According to HSE06, InB2P3 (P3m1) has a calculated bandgap of 0.00 eV. According to r²SCAN+D4, Al2BaSe4 (Cccm) has a V/N of 28.8 Å^3/atom. At the PBEsol level, Al2In2N3As (Cmm2) (under 1.5 GPa) shows a softest optical mode frequency at q = 0 (negative if unstable) of 85.72 cm-1. According to DD-r²SCANH+SOC, LaBaF5 (C2/c) has a calculated bandgap of 12.00 eV.